Calculated properties

| compound | functional | remark | work function Φ [eV] |
|---|---|---|---|
| platinum (111) face carrying 25% of a monolayer of S | RPBE | the added element's arrangement is assumed | 4.98 |